First-principles data

Calculations on FePtNi<sub>6</sub> (Pmm2) (biaxially strained by -0.5% in the (001) plane) with TPSS yield an electronic density of states near the Fermi level (within about 0.2 eV) of 1.257 states/eV per atom, a spin polarization ratio near the Fermi energy of -72.13 % and a largest atomic spin magnetic moment of 2.968 μB.